Calculated properties

compound, space group, case, method, result
TiSiC2, P3m1, -, SevenNet-0 (machine-learned potential), lowest zone-centre optic mode frequency (negative when imaginary) 60.11 cm-1
GaAl2N2As, I-4m2, -, SCAN, calculated band gap Eg 0.00 eV
IrAl2, P4/mmm, -, PW91, "near-Fermi-level density of states (DOS, window half-width ≈ 0.2 eV) 0.323 states/eV per atom; Fermi-surface average of vF 8.473 10⁵ m/s"
MnFeP2Se6, -, sheet, PBE, electron affinity 4.44 eV